compound, symmetry, system, functional, remark, "defect formation energy of dissolved Pd, carbon chemical potential from diamond, Pd from its bulk [eV]"
HfC, No. 225, Pd-on-C substitution (PdC), DFT-r2SCAN, not checked against measurements, 4.09